DFT results

GGA-PBEsol gives the (100) surface of Ba2PdO3 [Immm] (3.9 Å film) a CBM depth below vacuum of 0.86 eV.
PW91 predicts that the (101) surface of RuNiSi4 [P4/mmm] (12.8 Å film) has an electronic DOS in a window of about ±0.2 eV centered on the Fermi energy of 0.358 states/eV per atom.